Computed values

With hybrid DFT (HSE06), we obtain for a (110)-oriented surface of Al₅CoCu₃Ni (space group P4mm, tetragonal) (6.2 Å film) (remark: doubtful: it includes the strain energy of another functional's geometry) a surface energy σ of 1.34 J/m2.
Calculations on a (100)-oriented surface of BaIn₆Ir₄ (space group I4̄2m, tetragonal) (10.5 Å film) with hybrid DFT (HSE06) (remark: doubtful: it includes the strain energy of another functional's geometry) yield a surface energy σ of 1.36 J/m2.
With hybrid DFT (HSE06), we obtain for the (110) surface of BaAsF (space group Cmcm) (8.5 Å film) (remark: doubtful: it includes the strain energy of another functional's geometry) a surface energy σ of 0.58 J/m2.
With r²SCAN+D3(BJ)-ATM+SOC, we obtain for a (100)-oriented surface of Au₂BaBiIn (space group I4̄m2, tetragonal) (4.7 Å film) (remark: doubtful: it includes the strain energy of another functional's geometry) a surface energy σ of 0.66 J/m2.